First-principles data

Mg5STeSe3 (space group #8)
functional: SCAN
remark: doubtful: it includes the strain energy of another functional's geometry
energy of mixing from Mg5SSe4 and Mg5STe4 in the Imm2 structure: 8.337 meV/atom